Calculated properties

trigonal Sc3Zn2Ga (space group P-3m1) | HSE12s | computed band-gap energy 0.0 eV
V2Mn3CoSi2 (space group R3m), (11-20) surface, 9.9 Å film | GGA-PBEsol (remark: doubtful) | net magnetic moment μ 0.2 Bohr magnetons per atom
monoclinic InSn3Bi(010) surface (space group P2_1/m), 6.0 Å film | GGA-PBEsol | surface energy γ 0.5 J m-2
monoclinic ordered Sn0.2Ge0.8Te (space group Cm), P incorporated on the Te sublattice (P_{Te}) (site 5 of 5), 1 in 15 | GGA-PBEsol | lattice parameter a 7.417 Å | b lattice parameter 4.160 Å | c-axis length 17.25 Å | average distance from the dopant site to its 6 nearest neighbors 2.705 Å | relative change in volume per atom -2.804 %